NaCu3O4 in P4/mmm by r2SCAN → volume 12 Å³ per atom
K3FeTe2O9 in P63/mmc by HSE06 → net moment 0.0 μB per atom
MnTe (manganese telluride) in F-43m by r2SCAN+rVV10 → density 4.91 g/cm³, cohesive energy 3.52 eV/atom [experiment: MnTe (P63/mmc): cohesive energy 585 kJ/mol (heats of formation); MnTe (hexagonal, P63/mmc): density 6 g/cm³ (298 K)]
Ba(IO3)2·H2O in C2/c by r2SCAN → density 4.66 g/cm³, energy above competing phases 0 meV/atom, cohesive energy 3.54 eV/atom [experiment: density 4.66 g/cm³ (monoclinic)]
Ti5WSi4 in P4/mnc, no spin by r2SCAN → density 5.98 g/cm³, cohesive energy 5.77 eV/atom, states at Fermi level 0.51 per eV per atom
Tl3PS6 in P1 by r2SCAN → volume 30 Å³ per atom
Sr4PbO5 in C2/m by r2SCAN+rVV10 → energy of formation -2.7 eV per atom
CaIBr in P21/m by PBE → volume 43 Å³ per atom